DFT results

## amorphous SiO2 with 4.1 OH per nm², reaction [C2H3O2]* + Mo(PhEt)2 → [C2H3O2]Mo(PhEt)* + PhEt (Mo(PhEt)2 = bis(ethylbenzene)molybdenum) at a full inhibitor layer of acetic acid (bound by AcOH + OH* → C2H3O2* + H2O; 3.4 per nm²), 1.45 nm² cell, gas at 10 Pa
transition-state theory on HSE06-D3(BJ)//r2SCAN+rVV10 results
remark: not checked against measurements; from a constrained structure, not a true saddle; one patch of a glass that a learned potential made; the slab has a lower form; with estimated vibrations
Arrhenius activation energy of the reaction from the adsorbed state (250 °C): 2.30 eV
log10 of the rate constant of the reaction from the adsorbed state in s⁻¹ (250 °C): -9.4
log10 of the reverse rate constant in s⁻¹ (250 °C): 4.9
log10 of the reaction probability per collision (250 °C): -21.8